At the r2SCAN+rVV10 level, ThTe3 (P21/m, No. 11) shows a me* (3° from [100]) of 0.12 m_0, an effective electron mass at 3° to the ab-plane normal of 2.7 m_0 and an effective electron mass in the b direction of 7.5 m_0.
According to r²SCAN, Ir2FeMg (Fm-3m, No. 225) has an unsigned on-site spin magnetic moment (Fe, w/ SOC) of 3.40 μB, an unsigned on-site spin magnetic moment (Ir, w/ SOC) of 0.45 μB and a net spin moment μS from a spin-orbit calculation of 4.15 μB per formula unit.
According to r2SCAN+U, NpTl3I2Br6 (C2/m, No. 12) has an occupation n_6s per Tl atom of 1.9, a Tl 6s-band center vs. VBM (occupied states) of -4.28 eV, an occupation n_6p per Tl atom of 0.9, an occupation n_6d per Np atom of 2.2, an occupation n_5f per Np atom of 3.8 and a Np 5f-band center vs. VBM (occupied states) of -1.99 eV.
At the r²SCAN level, CuScY (Pnma, No. 62) shows an elastic constant C11 of 92.1 GPa, an elastic constant C12 of 44.6 GPa, an elastic constant C13 of 59.4 GPa, an elastic constant C22 of 113 GPa, an elastic constant C23 of 44.9 GPa and an elastic constant C33 of 101 GPa.